Calculated properties

formula; case; functional; remark; C_Q (e²qQ/h) of ¹⁷O [MHz]; EFG asymmetry parameter η
amorphous InGaZnO4 of low density (4.75 g/cm³); "O atom (bonded to 1 In, 1 Ga and 1 Zn; 2.90 Å from the defect) at an O vacancy holding two H (charge +2; as one H on metal and a hydroxyl; the missing O was bonded to 2 In and 1 Ga; nearest metals Ga at 1.7 Å, In at 2.0 Å, In at 2.3 Å, In at 3.6 Å and Zn at 4.6 Å)"; DFT-r2SCAN; "such values missed their lab check; a learned potential made the glass; the sign means little, as η is near 1"; -5.02; 0.92
amorphous indium gallium zinc oxide with an atomic ratio of In:Ga:Zn = 4:2:3; "O atom (bonded to 2 In and 1 Ga; 2.79 Å from the defect) at interstitial H (charge -1; as H on metal; nearest metals In at 1.8 Å, Zn at 2.3 Å, In at 2.8 Å, Zn at 3.0 Å and Zn at 3.1 Å)"; DFT-r2SCAN; "such values missed their lab check; a learned potential made the glass; usually not the lowest form at this charge"; 4.52; 0.41